crystal; space group; system; theory; remark; result
gaseous W(CO)5(PMe3); -; name: pentacarbonyl(trimethylphosphine)tungsten; ωB97X-D3(BJ); -; "shortest centre–ligand W–C bond distance 2.031 Å; longest center-to-ligand W–C distance 2.052 Å; r(W-P) 2.471 Å; θ_min(C–W–C) 90 °; θ_max(C–W–C) 178 °; smallest angle between W–C and W–P bonds at the same W atom 86 °"
tungsten carbide (WC); P-6m2, No. 187; WC-type crystal, [2-1-10] compressive loading, cell otherwise free to relax; r²SCAN; "the structure may change to another form before the highest stress; past the first instability in r2SCAN"; "smallest tungsten–carbon separation at maximum stress between atoms that were neighbours at zero strain 2.27 Å; maximum W–C bond length at peak stress (bonds as defined in the unstrained crystal) 2.30 Å"